DFT results

hydroxylated rutile SnO2(110), with 4.7 terminal OH and 4.7 bridging OH per nm², MoO2Cl2 adsorbed on a full inhibitor layer of (dimethylamino)trimethylsilane (bound by SiMe3(NMe2) + H* → SiC3H9* + C2H7N; 2.3 per nm²), less one molecule per cell,, 1.29 nm² cell, gas at 10 Pa / transition-state theory on HSE06-D3(BJ)//r2SCAN+rVV10 (remark: not checked against measurements; sensitive to the slab's thickness; with estimated vibrations) / log10 of the equilibrium fractional coverage by the intact molecule, ignoring reactions (400 °C): -5.0
methylated amorphous SiO2 (a model of SiOCH), with 2.8 Si-CH3 and 1.4 OH per nm², reaction O-H* + NiCp2 → O-Ni(C5H5)* + CpH (NiCp2 = bis(cyclopentadienyl)nickel), 1.45 nm² cell, gas at 10 Pa / transition-state theory on optB88-vdW//r2SCAN+rVV10 (remark: r2SCAN+rVV10 missed its lab check on sticking probabilities; one patch of a glass that a learned potential made; the slab may have a lower form) / Arrhenius activation energy of the reaction from the adsorbed state (250 °C): 0.70 eV / log10 of the rate constant of the reaction from the adsorbed state in s⁻¹ (250 °C): 5.2 / log10 of the reaction probability per collision (250 °C): -4.7
amorphous HfO2 surface bearing 6.7 OH groups per nm², reaction GaCl3 → GaCl2* + Cl*, 1.19 nm² surface unit cell / r2SCAN+rVV10 (remark: one patch of a glass that a learned potential made) / Bader charge of the reacting Hf atom at the transition state: 2.69 e / Bader charge of the reacting O atom at the transition state: -1.31 e / Bader charge of the reacting Ga atom at the transition state: 1.77 e / Bader charge of the reacting Cl atom at the transition state: -0.63 e
bare TiN(100), reaction [C6H5N]H* + Mn(iPr-amd)2 → [C6H5N]Mn(iPr-amd)* + HiPr-amd (Mn(iPr-amd)2 = bis(N,N'-diisopropylacetamidinato)manganese) at a full inhibitor layer of aniline (bound by aniline → C6H6N* + ½ H2; 4.5 per nm²), less one molecule per cell,, 1.78 nm² cell, gas at 10 Pa / transition-state theory on rev-vdW-DF2//r2SCAN+rVV10 (remark: not checked against measurements; a higher saddle may lie on the way; an unconfirmed saddle; the separated products may be too high; with estimated vibrations) / log10 of the net rate per site in s⁻¹, ignoring competing reactions (150 °C): -33.4 / log10 of the net rate per site in s⁻¹, ignoring competing reactions (250 °C): -27.9 / log10 of the net rate per site in s⁻¹, ignoring competing reactions (350 °C): -24.2
H-terminated Si(110) with every top Si atom bearing one H, relative to amorphous SiO2 carrying 4.1 OH per nm², initial uptake of Si3H8 with no inhibitor, 10 Pa precursor partial pressure / transition-state theory on HSE06-D3(BJ)//r2SCAN+rVV10 (no better than guessing on published processes) (remark: r2SCAN+rVV10 missed its lab check on sticking probabilities; first steps on ideal surfaces, not a film's selectivity; one patch of a glass that a learned potential made; the slab has a lower form; this approach missed its lab check on selectivity) / log10 of the uptake rate on H-terminated Si(110) over that on SiO2 (400 °C): -7.2 / log10 of the uptake rate on H-terminated Si(110) over that on SiO2 (500 °C): -6.2 / log10 of the uptake rate on H-terminated Si(110) over that on SiO2 (600 °C): -5.4
bare copper(111), reaction [C2F3O2]* + HfCl4 → Cl* + [C2F3O2]HfCl3* at a full inhibitor layer of CF3COOH (bound by CF3COOH → C2O2F3* + ½ H2; 6.1 per nm²), less one molecule per cell,, lateral cell area 1.48 nm², under 10 Pa of gas / transition-state theory on r2SCAN+rVV10 (remark: not checked against measurements; from a constrained structure, not a true saddle; the top may be a constrained point on the way into the layer; with estimated vibrations) / log10 of the prefactor of the reaction from the adsorbed state in s⁻¹ (250 °C): 12.7 / log10 of the rate constant of the reaction from the adsorbed state in s⁻¹ (250 °C): 9.1
bare tungsten(110), reaction [C4H9S]* + MoOF4 → F* + [C4H9S]MoOF3* at a full inhibitor layer of butanethiol (bound by BuSH → C4H9S* + ½ H2; 6.1 per nm²), 1.48 nm² surface unit cell / r2SCAN+rVV10 (remark: not checked against measurements; from a constrained structure, not a true saddle; the top may be a constrained point on the way into the layer) / transition-state energy (relative to the separated reactants): 0.63 eV
native oxide of molybdenum, modeled as amorphous MoO3 with 4.1 OH per nm², MoCl5 adsorbed on a full inhibitor layer of bis(dimethylamino)dimethylsilane (bound by SiMe2(NMe2)2 + H* → SiC4H12N* + C2H7N; 2.0 per nm²), less one molecule per cell,, 1.46 nm² surface unit cell / r2SCAN+rVV10 (remark: not checked against measurements; it binds more strongly between the inhibitors; one patch of a glass that a learned potential made) / molecular adsorption energy (negative if bound): -1.45 eV